Calculated properties

compound; symmetry; theory; remark; result
Nb5B6; Cmmm; r2SCAN; -; "shear modulus 213 GPa; Young's modulus 511 GPa; Poisson ratio 0.20; density 7.40 g/cm³; hydrostatic bulk modulus 280 GPa; universal anisotropy index 0.09"
DyRu2Zn20; Fd-3m; r2SCAN; metallic, and in good metals electrons carry most of the heat; "bulk over shear modulus 1.74; longitudinal sound speed 4.85 km/s; transverse sound speed 2.77 km/s; mean sound speed 3.08 km/s; Debye temperature 371 K; minimum lattice thermal conductivity 0.95 W/(m K)"